compound & symmetry & case & measured & theory & remark & result \\
\hline
orthorhombic SiSe2 (silicon diselenide) & Ibam, orthorhombic & tin substituting for silicon, Sn doping level: 6.25% & undoped SiSe2 (phase not stated): band gap 2.4 eV & HISS+SOC & - & calculated max. energy gap near EF 3.071 eV; calculated gap between the highest occupied and lowest unoccupied levels 3.071 eV \\
D024 TiPt3 & P63/mmc & Cd substituting for Pt (site 2 of 2), 8.33% Cd & - & r2SCAN meta-GGA & - & lattice constant a 5.570 Å; cell parameter along the c axis 9.155 Å; average distance from the dopant site to its 12 nearest neighbors 2.808 Å; relative change in mean atomic volume 1.634 % \\
monoclinic Mn3As & P21/m, monoclinic & germanium substituting for arsenic, 1 in every 8 substituted & - & r2SCAN meta-GGA & doubtful & highest spin moment of any atom 4.061 Bohr magnetons \\
monoclinic ZrPS & C2/m, monoclinic & neutral vacant sulfur site, 30-atom supercell, elemental reference states & - & DFT (PBEsol) & - & E_form 2.77 eV \\
rhombohedral Pt2PdSb2 & R-3m, rhombohedral & indium substituting for antimony, 1 in every 14 substituted & - & MS1 & doubtful: it includes the strain energy of another functional's geometry & substitutional energy 0.46 eV \\
cubic Al2Zr3O & P4132, cubic & (001) surface, 3.7 Å slab & - & optPBE-vdW & - & E_vac − EF 3.60 eV \\
orthorhombic Pd2NiCoZr2Ge3 & Amm2, orthorhombic & - & - & HSE12s & - & calculated energy band gap 0.00 eV \\
trigonal Al3La9N2 & P-3m1, trigonal & cadmium substituting for aluminum (site 2 of 2), 1 in every 6 substituted & - & rev-vdW-DF2 & - & electronic density of states near the Fermi level (within about 0.4 eV) 0.868 states/eV per atom \\